Within optB88-vdW, the (001) face of orthorhombic palladium monogermanide (9.3 Å thick film) is found to have a mean density of states in a window of roughly ±0.2 eV centred on E<sub>F</sub> of 0.492 states/eV per atom. A neutral oxygen interstitial in rhombohedral InAlO<sub>3</sub> (#155) (periodic cell with 40 atoms) was studied in PBEsol+D3, where its calculated largest spacing between adjacent energy levels near the Fermi level equals 1.992 eV and its calculated electronic gap between occupied and empty levels equals 1.992 eV. Substitutional arsenic on the sulfur site in a sheet of MoSSe (x_As = 14.3%) was studied in GGA-PBEsol, where its separation of the outermost nuclei along the surface normal equals 3.450 Å, its mean distance between the dopant and its 3 nearest neighbours equals 2.556 Å and its relative change in area per atom equals 0.501 %. The (010) face of orthorhombic gallium niobate (#65) (13.4 Å thick film) was studied in r²SCAN, where its E<sub>vac</sub> − E<sub>CBM</sub> equals 5.19 eV. Within r²SCAN, a neutral arsenic-on-indium antisite defect (next to 2 As and 2 P) in orthorhombic ordered InP<sub>0.25</sub>As<sub>0.75</sub> (#38) (pure-element reservoirs, 32-atom supercell) (remark: doubtful: it includes the strain energy of another functional's geometry) is found to have a formation enthalpy of 2.20 eV. The (110) surface of Co2FeAl (P4/mmm) (8.1 Å film) was studied in GGA-PBE, where its mean nearest-neighbour distance equals 2.419 Å, its z<sub>max</sub> − z<sub>min</sub> of the slab's atomic positions equals 6.346 Å and its shortest interatomic contact equals 2.377 Å. A neutral P vacancy in Au2PbP2 (Cmcm) (30-atom cell, from the pure elements) was studied in PET-MAD-S 1.6 (machine-learned potential), where its formation enthalpy equals 2.07 eV. Substitutional bismuth on the silicon site (8-fold site) in tetragonal LaMg<sub>4</sub>Si<sub>3</sub> (#123) (1/12 substitution) was studied in GGA-PBEsol, where its energy of substitution equals 0.42 eV. Within r²SCAN, ZnSiPAs (Cc) is found to have an electron effective mass m* of 0.35 m_e. Within r2SCAN+D3(BJ), a two-dimensional crystal of monoclinic W<sub>3</sub>S<sub>5</sub>Se (#8) (2 layers thick) is found to have a cleaving energy of 0.48 J/m2. A two-dimensional crystal of rhombohedral NiIBr (#160) (1 layer thick) was studied in rev-vdW-DF2 (remark: doubtful), where its E<sub>vac</sub> − E<sub>CBM</sub> equals 4.97 eV. Within rVV10, substitutional tin on the aluminum site (site 2 of 4) in trigonal ordered AlSe<sub>0.75</sub>S<sub>0.25</sub> (#156) (1/16 substitution) is found to have an energy of substitution of 1.77 eV.